First-principles data

At the RPBE//rev-vdW-DF2 level, MoOF4 adsorbed on Mo(110) precovered with 7.1 CH3 per nm² (1.12 nm² cell) (remark: the same calculation in rev-vdW-DF2 missed its lab check on clean surfaces; the layer rearranges into a higher form than its reference, and a lower one may exist; it may split as it lands) shows a ΔE_ads relative to the clean surface (positive = weaker adsorption) of 2.62 eV.